Simulation summary

Within one-shot HSE06 on r2SCAN+rVV10 orbitals and geometries, a T-phase (P42/nmc) Hf0.5Zr0.5O2 (101) film with 5 layers of metal ions and vacuum on both sides (indexed on a 3.6 × 3.6 × 5.2 Å cell, Hf and Zr in alternate planes, with 1 NH3 taken up on each face per 45 Å² cell) (remark: this method missed its lab check; it may have no barrier to the lower form; sensitive to the arrangement of H; only metastable; the k-mesh can miss a band edge) is found to have an ionisation energy (from the bulk band edge, face with the higher vacuum level) of 7.00 eV and an ionisation energy (from the bulk band edge, face with the lower vacuum level) of 6.81 eV.